Formula, Symmetry, System, Functional, VBM depth below vacuum [eV]
alpha-cristobalite germania(100) surface, -, 12.5 Å film, PBEsol, 8.2
ordered GaSe0.5S0.5, -, sheet, PBEsol, 6.0
SrTeF6(100) surface, C2/m, 4.5 Å film, r²SCAN, 6.7
bismuth niobate (BiNbO4), C2/c, "(010) surface plane, 16.8 Å film", PBEsol, 7.4
MnMg2Cl6, -, "O at the Cl position (OCl) (next to 1 Mg and 2 Mn) in a sheet, 1 in 18", vdW-DF-cx, 6.2
Ag5SrSe4(100) surface, Immm, 8.4 Å film, LDA, 4.7
Ca2O2Cl3(010) surface, C2/m, 8.0 Å film, PBEsol, 6.2
lanthanum scandate (LaScO3), P2_1/m, "(001) surface plane, 6.4 Å film", PBEsol, 5.2